Simulation summary

Within r2SCAN meta-GGA, Cu substituting for Zn in Sr3ZnPtO6 in R-3c (1 in 4) is found to have a net spin moment of the cell of 1 μB and a largest spin moment on one atom of 0.630 μB.
rhombohedral Ta16Ru2C9 in No. 160 (far configuration) was studied in DFT-LDA, where its density of states within about 0.4 eV of the Fermi level equals 0.418 states/eV per atom.
Within r2SCAN meta-GGA, Zr replacing Lu (ZrLu) in monoclinic KLuW2O8 (1/4 substitution) is found to have a lattice constant a of 10.62 Å, a lattice constant b of 10.26 Å, a lattice constant c of 7.357 Å, a mean distance from the doped site to its 6 nearest neighbours of 2.147 Å and a change in volume per atom of -1.550 %.
Within HSE06 hybrid DFT, the (10-10) surface plane of trigonal CoPt in No. 164 (4.6 Å slab) (remark: doubtful: it includes the strain energy of another functional's geometry) is found to have a surface energy of 1.81 J/m².